amorphous SiO₂ with 4.1 OH/nm², reaction [C4H9O3P]H* + Hf(NEtMe)4 → [C4H9O3P]Hf(NEtMe)3* + HNEtMe (Hf(NEtMe)4 = tetrakis(ethylmethylamido)hafnium) at a full inhibitor layer of butylphosphonic acid (bound by BuPO3H2 + OH* → PC4H10O3* + H2O; 3.4 per nm²), 1.45 nm² surface unit cell; HSE06-D3(BJ)//r²SCAN+rVV10 (remark: not checked against measurements; one patch of a glass that a learned potential made; the slab has a lower form; the top may be a constrained point on the way into the layer); transition-state energy (relative to the separated reactants) -0.27 eV
amorphous TiO₂ with 4.1 OH/nm², bis(ethylcyclopentadienyl)ruthenium adsorbed on a full inhibitor layer of acetic acid (bound by AcOH + OH* → C2H3O2* + H2O; 4.1 per nm²), 1.46 nm² surface unit cell; rev-vdW-DF2//r²SCAN+rVV10 (remark: not checked against measurements; one patch of a glass that a learned potential made); molecular adsorption energy (negative if bound) -0.89 eV
amorphous InGaZnO4 (cooled at 270 K/ps), Zn atom (neighbours O at 1.93, 1.94, 2.03 and 2.19 Å; nearest metal Ga at 2.87 Å; 2.46 Å from the defect) at an O vacancy (charge +1; the missing O was bonded to 1 In and 3 Zn; nearest metals In at 1.8 Å, Zn at 2.2 Å, Zn at 2.4 Å, Zn at 2.5 Å and Ga at 3.5 Å); HSE06 on r²SCAN geometries (remark: a learned potential made the glass; it may ionize in a larger cell; this form is never the stable one in HSE06); net s spin on the atom (in its PAW sphere) 0.006 electrons; net p spin on the atom (in its PAW sphere) 0.007 electrons; net d spin on the atom (in its PAW sphere) 0.009 electrons
Ta₆S (space group P-1), crystal structure from r2SCAN, cell edges a, c, b in order of increasing length; LAK + Boltzmann transport with a constant mean free path (remark: the same calculation in r2SCAN missed its lab check; the mean Hall coefficient's sign depends on the scattering that is assumed); ordinary weak-field Hall coefficient at 295 K (negative if electron-like) (averaged over directions) 3.03 ×10⁻¹⁰ m³/C